{"compound": "monoclinic zirconium oxide", "space_group": "P21/c, No. 14", "system": "chlorine at the oxygen position (Cl_{O}), charge 0, spin 1/2, on the O site with 3 Zr at a mean 2.09 Å, about C1 symmetry, nucleus: Zr with 7 O at 2.06 to 2.30 Å, 3.3 Å from the atom with the most spin", "method": "HSE", "remark": "hardly checked against measurements for such a metal; much of the isotropic part may be the PAW potential's error; the isotropic part is numerically unsure by about 3 MHz; the orbital term is left out, and may be large; the isotropic part lacks core polarization", "isotropic hyperfine parameter a for zirconium-91 [MHz]": 4.11}
{"compound": "HfZrO4", "space_group": "Pc", "system": "C on O's site, polar orthorhombic phase, Hf and Zr in alternate (001) planes, charge +3, spin 1/2, on the O site with 2 Hf and 2 Zr at a mean 2.19 Å, about C1 symmetry, nucleus: Zr with 6 O at 2.06 to 2.19 Å and 1 C at 2.32 Å, 2.32 Å from the atom with the most spin", "method": "DD-PBE0 on HSE06 geometries", "remark": "the isotropic part is numerically unsure by about 3 MHz; the isotropic part lacks core polarization", "isotropic hyperfine parameter a for zirconium-91 [MHz]": -2.93}